With r2SCAN+D4, we obtain for the (100) surface of CdZn2SSe2 (space group I-4m2) (4.0 Å film) a γ_surf of 0.43 J/m².